DFT results

[r2SCAN+rVV10] HgZnSe2 (space group R3m, #160): Pugh ratio (K/G) = 3.15, longitudinal wave speed c_L = 3.48 km s⁻¹, sound velocity v_T (shear mode) = 1.65 km s⁻¹, Debye sound velocity v_D = 1.85 km s⁻¹, Debye characteristic temperature = 187 K, κ_L,min = 0.43 W/mK
[r2SCAN+rVV10] Pt2IrTe6 (space group P-31m, #162): L* value = 79, CIELAB red-green coordinate a* = -1, CIELAB b* = 0.00, CIE 1976 a,b chroma = 2
[r2SCAN] La2Cu3AlGe4 (space group P-4m2, #115): La 5d partial density of states at the Fermi level per eV per La atom = 0.20, La 4f partial density of states at the Fermi level per eV per La atom = 0.055, Cu 3d partial density of states at the Fermi level per eV per Cu atom = 0.069, Al 3p partial density of states at the Fermi level per eV per Al atom = 0.041, Ge 4s partial density of states at the Fermi level per eV per Ge atom = 0.021, Ge 4p partial density of states at the Fermi level per eV per Ge atom = 0.18
[r2SCAN+rVV10] C28H38Cl2Cu2N2P2PtS2 (space group P-1, #2): modulus of the sulfur nuclear quadrupole coupling e²Qq/h = 38.5 MHz, highest zero-field quadrupole resonance frequency of the S nuclei = 21.1 MHz, V_zz at the Cl nucleus = -6.88 ×10²¹ V/m², Cl quadrupolar asymmetry parameter η_Q = 0.15, modulus of the chlorine nuclear quadrupole coupling e²Qq/h = 13.6 MHz, highest zero-field quadrupole resonance frequency of the Cl nuclei = 6.82 MHz
[r2SCAN] Y6SnS4 (space group Cmcm): (ρλ)_max (worst transport axis) = 63.9 ×10⁻¹⁶ Ω m²
[r2SCAN shifted to the HSE06 gap] ZnO (space group P3m1, #156): calculated absorption onset relative to the band gap = 0.01 eV, direct absorption edge (α = 10 μm⁻¹) = 3.14 eV, coefficient of direct absorption for 589 nm light = 0.00 per μm, ideal PCE at 0.5 μm absorber thickness (direct transitions only) = 12.5 %
[r2SCAN+U+rVV10] Sn2VCl6 (space group P21/c, #14): site-averaged V spin moment (incl. induced contributions) = 3 μB
[r2SCAN] TlHSeO4 (space group P21/m): electron band mass = 0.64 m0
[r2SCAN] Ba3ScNp2O9 (space group Cm, #8): magnetic polarization J = 0.049 T
[r2SCAN+rVV10] Ba6As2NTe (space group P21/c, #14): heat of formation = -1.2 eV per atom
[r2SCAN] Ni8ZnGe2 (space group Immm, #71): real permittivity ε′ at 633 nm = -11, imaginary part of the relative permittivity at 633 nm = 17
[r2SCAN] SrCo2In5 (space group Immm, #71): V_zz at the Sr nucleus = 4.06 ×10²¹ V/m², Sr quadrupolar asymmetry parameter η_Q = 0.11, modulus of the strontium nuclear quadrupole coupling e²Qq/h = 29.9 MHz, highest zero-field quadrupole resonance frequency of the Sr nuclei = 4.99 MHz, V_zz at the Co nucleus = -3.00 ×10²¹ V/m², Co quadrupolar asymmetry parameter η_Q = 0.74